We ran r2SCAN+rVV10 on HfTe2 in R-3m and found that its theoretical VBM–CBM gap is 0.00 eV.